Calculated properties

Crystal & Space group & System & Method & Remark & Result \\
\hline
PdAl (1 1 0) surface & P2$_{1}$3 & outer planes as cut: Pd/Pd/AlPd/Al at depths of 0.0/0.3/1.0/1.7 Å & RPBE//rev-vdW-DF2 & not checked against measurements & electron work function 4.30 eV \\
monoclinic HfO$_{2}$ & - & N$_{\mathrm{O}}$, on the O site with 3 Hf neighbours at a mean 2.08 Å, net spin 1 μB at charge +4 and 0 μB at charge +3, in a metastable form at charge +3 & HISS & it has rearranged away from the named sites; one charge is never the lowest (negative U); other motions may carry the capture; such barriers missed their lab check, and real ones can be far lower & E$_{b}$ (Marcus), electron capture, q = +4 0.77 eV \\
amorphous SiO$_{2}$ surface with an OH density of 4.1 nm⁻² & - & reaction Ru(tmm)(CO)3 → Ru(tmm)(CO)2* + CO (Ru(tmm)(CO)3 = tricarbonyl(trimethylenemethane)ruthenium) at a full inhibitor layer of methanesulfonic acid (bound by MeSO3H + OH* → CH3SO3* + H2O; 3.4 per nm²), less one molecule per cell,, 1.45 nm² cell & r²SCAN+rVV10 & one patch of a glass that a learned potential made; the slab has a lower form & Bader partial charge on the reacting O atom in the transition-state structure -1.67 e; Bader partial charge on the reacting Ru atom in the transition-state structure 0.84 e; Bader partial charge on the reacting C atom in the transition-state structure 1.22 e \\
an O vacancy with added H near the interface of SiO2 on Si(001) (model 2) & - & 0.8 Å into the Si from interface 1 & HSE06 hybrid DFT & one site in one model; the passivant doesn't stay bonded at the defect; includes a wider rearrangement of the stack; this method missed its lab check & Fermi energy relative to the Si VBM at which charge states +1 and 0 are equally stable 0.41 eV; Fermi energy relative to the Si VBM at which charge states 0 and -1 are equally stable 0.88 eV \\
bare NiAl(110) & - & surface Al atom (bonded to 6 Ni and 4 Al, and to C of the adsorbate; level with the adsorbate-free surface's top heavy atom) beside intact adsorbed CH2, coverage 1.08 per nm² & r²SCAN ΔSCF on r²SCAN+rVV10 geometries & its lab check passed, but had no case like this & Al 2p3/2 BE shift from the substrate signal 0.34 eV; Al 2p3/2 BE shift from the substrate line (initial-state part only) 0.39 eV; Al 2p3/2 final-state shift vs. the substrate line -0.05 eV \\
Ta & Im-3m & nitrogen atoms inserted at random interstitial positions, 12.0 per 100 lattice sites & DFT (PBEsol) & - & rms displacement u$_{rms}$ of atoms from their lattice sites 0.22 Å; largest principal strain against the perfect crystal at equal volume (in any cell, uncertain by up to 2 points) 2.3 %; mean number of tantalum neighbours around an interstitial 6 \\
Al(CH$_{3}$CH(CH$_{2}$)CH$_{3}$)3Cl surface species on the Al-terminated (100) facet of RuAl & - & - & RPBE//rev-vdW-DF2 & the same calculation in rev-vdW-DF2 missed its lab check & formation energy ΔE$_{f}$ with respect to solid aluminum and gaseous CH$_{4}$, HCl and H$_{2}$ 7.97 eV \\
reaction Si$_{3}$H$_{8}$(a) → SiH$_{3}$SiHSiH$_{3}$(a) + H(a) on IrSi(011), Si termination, b < a < c axis convention & - & - & rev-vdW-DF2 & this method missed its lab check; it probably has a faster way to split; no saddle was found on the path; the top lies below the separated reactants or products & E$_{max}$(proposed path) − E(adsorbed reactant) -0.02 eV; energy of the highest point on the proposed path relative to the gas-phase reactant -0.61 eV \\
reaction SiH3N(CH3)2* → SiH2N(CH3)2* + H* on Co/Si-terminated CoSi(100) precovered with 1.3 iPr-amd per nm² & - & 1.56 nm² cell, iPr-amd: N,N'-diisopropylacetamidinate & r²SCAN+rVV10//rev-vdW-DF2 & the same calculation in rev-vdW-DF2 missed its lab check on clean surfaces' barriers; it may split as it lands; the slab's lower magnetic state isn't used & intrinsic activation energy of the surface step, from the adsorbed reactant 0.08 eV \\
the aqueous cleavage of the Ga-O bond of Ga(OH)F(H2O)-OGa(OH)2(H2O) (a cluster model of Ga2O3) by HF2⁻ & - & 3 further explicit waters, etchant at 1 mol/L, a path on which the metal first binds the new group & ωB97M-V/C-PCM//B3LYP-D4 & this method missed its lab check; the metal has fewer neighbors than in many solids, so may react far more easily than its film; the metal may hold too few waters; ωB97M-V's barriers on metals are below measured ones; forms with a further bridge, which can be much lower, were left out & maximum Gibbs energy rise from the reactants or any minimum to a later transition state at 25 °C 36.1 kJ mol⁻¹; decadic logarithm of the Eyring–Polanyi rate per bond in s⁻¹ at 25 °C with etchant at 1 mol dm⁻³ 6.5 \\
electron-impact ion-pair formation from gas-phase Au(PF$_{3}$) giving Au⁺ + PF$_{3}$⁻ & - & - & r²SCAN-D4//ωB97X-D3(BJ) & not checked against measurements & thermochemical threshold at 0 K 10.92 eV \\
Y single atom on defective free-standing 1H-MoSe$_{2}$ monolayer with one missing Mo atom & - & - & RPBE on r²SCAN+rVV10 geometries & not checked against measurements; a trap on the path costs more to leave; leaving the opening costs more & activation energy for penetration of the sheet from the site where it lands 0.18 eV \\
Pt & Fm-3m & freestanding 2.94 nm (111) film, 13 atomic layers, 300 K, current along [1-21] & DFT (PBEsol) & not checked against measurements & G$_{ball}$/W (ΔE$_{F}$ = -0.2 eV) 69.7 G₀/nm; G$_{ball}$/W (ΔE$_{F}$ = -0.1 eV) 71.9 G₀/nm; G$_{ball}$/W (ΔE$_{F}$ = +0.1 eV) 57.5 G₀/nm; G$_{ball}$/W (ΔE$_{F}$ = +0.2 eV) 48.9 G₀/nm \\
gaseous MoF2 & - & name: molybdenum difluoride & ωB97X-D3(BJ) & - & Hirshfeld charge on Mo 0.61 e; charge on each fluorine atom by Hirshfeld partitioning -0.30 e; Hirshfeld spin population on the Mo atom 3.80; Hirshfeld spin density on each fluorine atom 0.10 \\
the gas-phase dissociative ionization e⁻ + GaMe2Cl → GaMeCl + CH3⁺ + 2 e⁻ & - & - & PBE0-D3(BJ)//ωB97X-D3(BJ) & not checked against measurements & thermochemical threshold at 0 K 13.09 eV \\
Au$_{2}$Be & I4/mmm & r2SCAN structure & r²SCAN+SOC + Boltzmann transport with a constant mean free path & the same calculation in r2SCAN missed its lab check; the mean Hall coefficient's sign depends on the scattering that is assumed & ordinary low-field Hall coefficient R$_{H}$ for B ∥ a at 295 K (negative for electrons) -0.590 ×10⁻¹⁰ m³/C; ordinary part of the weak-field Hall coefficient at 295 K for H//c (R$_{H}$ < 0 if electron-like) -0.240 ×10⁻¹⁰ m³/C; orientationally averaged weak-field ordinary Hall coefficient at 295 K -0.474 ×10⁻¹⁰ m³/C \\
amorphous MoO3 with 4.1 OH per nm² (a model of molybdenum's native oxide) & - & reaction O-H* + Ru(C6H6)(chd) → O-Ru(chd)(C6H6·H)* (Ru(C6H6)(chd) = (benzene)(1,3-cyclohexadiene)ruthenium), 1.46 nm² cell & r²SCAN+rVV10 & this method missed its lab check on barriers; a lower path may exist; from a constrained structure, not a true saddle; its electronic state is in doubt; one patch of a glass that a learned potential made & activation barrier relative to the adsorbed state 2.34 eV; E$_{TS}$ − E(separated reactants) 0.49 eV \\
surface-bound OH on the mixed Ru/Si-terminated (110) plane of RuSi with the CsCl crystal structure & - & 0.97 nm² cell & rev-vdW-DF2 & not checked against measurements & average formation energy per adsorbate with respect to H$_{2}$O and H$_{2}$ gases, 1.0 adsorbates/nm² -0.40 eV; average formation energy per adsorbate with respect to H$_{2}$O and H$_{2}$ gases, 4.1 adsorbates/nm² -0.46 eV; average formation energy per adsorbate with respect to H$_{2}$O and H$_{2}$ gases, 6.2 adsorbates/nm² -0.47 eV; average formation energy per adsorbate with respect to H$_{2}$O and H$_{2}$ gases, 8.2 adsorbates/nm² -0.48 eV; average formation energy per adsorbate with respect to H$_{2}$O and H$_{2}$ gases, 10.3 adsorbates/nm² -0.43 eV \\
a-InGaZnO (In:Ga:Zn = 5:1:3) & - & In atom (neighbours O at 2.11, 2.18, 2.18, 2.27 and 2.38 Å; H at 1.76 Å; nearest metal Zn at 2.98 Å; 1.76 Å from the defect) at interstitial H (charge -1; as H on metal; nearest metals In at 1.8 Å, Ga at 2.0 Å, Ga at 2.6 Å, Zn at 2.8 Å and In at 3.4 Å) & HSE06 ΔSCF on r²SCAN geometries & not checked against measurements; a learned potential made the glass; usually not the lowest form at this charge; without the cell's charged background, about 0.2 eV higher per unit of positive charge & XPS chemical shift ΔE$_{b}$ of the In 3d level relative to its mean in the defect-free film -0.36 eV \\
gas-phase DEA channel NBr$_{3}$ + e⁻ → NBr$_{2}$⁻ (as loosely bound fragments) + Br & - & - & B2GP-PLYP-D3(BJ)//ωB97X-D3(BJ) & not checked against measurements & thermochemical threshold at 0 K -1.13 eV \\
a-InGaZnO (In:Ga:Zn = 1:3:2) & - & Ga atom (bonded to 4 O; 3.70 Å from the defect) at an O vacancy holding one H (charge +1; as H on metal; the missing O was bonded to 2 In, 1 Ga and 1 Zn; nearest metals Ga at 1.7 Å, In at 2.1 Å, In at 2.6 Å, Zn at 2.6 Å and Ga at 3.7 Å) & HSE06 on r²SCAN geometries & such values missed their lab check; a learned potential made the glass & ⁷¹Ga NMR quadrupolar coupling parameter C_Q -19.9 MHz \\
gas-phase DEA channel SnH$_{3}$(CH=CH2) + e⁻ → C$_{2}$H$_{3}$⁻ + SnH$_{3}$ & - & - & PBE0-D3(BJ)//ωB97X-D3(BJ) & not checked against measurements & thermochemical threshold at 0 K 2.60 eV \\
rutile GeO$_{2}$ & - & V$_{\mathrm{O}}$-N$_{\mathrm{O}}$ pair, charge +2, spin 1/2, about C2v symmetry, nucleus: Ge with 5 O at 1.85 to 1.87 Å and 1 N at 2.11 Å, 2.11 Å from the atom with the most spin & DD-PBE0 on HSE06 geometries & the isotropic part lacks core polarization & ⁷³Ge Fermi contact hyperfine interaction 6.56 MHz; anisotropic ⁷³Ge hyperfine coupling constant b (A∥ = a + 2b) 0.28 MHz \\
Si(100)-(2×1), with one Cl on each dimer atom & - & etch step (*Si)2(*SiCl)Si• + NF3(g) → (*Si)2(*SiCl)SiF + NF2(g) (the dangling bond taking F from NF3), 1.18 nm² cell & transition-state theory on rev-vdW-DF2//r²SCAN+rVV10 & r2SCAN+rVV10 missed its lab check on barriers; semilocal DFT tends to lower or remove radicals' barriers & log base 10 of the number of barrier crossings per second per open site from the gas at 25 °C and 1 Torr 4.3; log base 10 of the number of barrier crossings per second per open site from the gas at 250 °C and 1 Torr 3.7; log base 10 of the number of barrier crossings per second per open site from the gas at 600 °C and 1 Torr 3.6 \\